DFT results

Formula & Symmetry & Case & Functional & Remark & Result & expt. \\
\hline
Co2AgCu & Cm & (0 1 0) face, 6.5-Å-thick slab & DFT (PBEsol) & - & net magnetic moment μ 0.88 μB per atom & - \\
GeSb2Se4 & R3m & two-dimensional crystal, 1 ML & DFT-LDA & doubtful & E_vac − E_VBM 4.90 eV & - \\
Hf2ZrTi3NiAl2 & Pm & - & DFT (PBEsol) & - & volumetric mass density 7.392 g/cm3; average nearest-neighbor distance 2.661 Å; a 7.589 Å; length of lattice vector b 3.167 Å; c lattice constant 7.597 Å; conventional unit-cell parameter β 119.9 degrees & - \\
SnGe & R-3m & (11-20) surface, 8.8 Å film, hydrogen-capped & DFT (PBE) & - & E_vac − E_VBM 4.52 eV & - \\
YScGeSiO7 & P1 & - & DFT (PBEsol) & doubtful: it includes the strain energy of another functional's geometry & ΔH_mix relative to Y2GeSiO7 (Cm) and Sc2GeSiO7 (Cm) -3.484 meV per atom & - \\
SnSi5C4Ge2 & P3m1 & Ga_Si (site 3 of 5), x_Ga = 20% & r2SCAN+D3(BJ)-ATM & - & density of states N(E) averaged over approximately E_F ± 0.4 eV 0.096 states/eV per atom & - \\
Ga2InP2As & Imm2 & (0 1 0) face, 6.0-Å-thick slab & DFT (PBE) & - & E_vac − E_F 5.09 eV & - \\
Bi2SeTe2 & R3m & - & rev-vdW-DF2 & - & a 4.345 Å; c lattice constant 29.94 Å; volumetric mass density 7.652 g/cm3; average nearest-neighbor distance 3.043 Å; mean interlayer distance 9.981 Å & Bi2SeTe2 (kawazulite, R-3m): density = 8.08 g/cm³ (calculated from X-ray cell) \\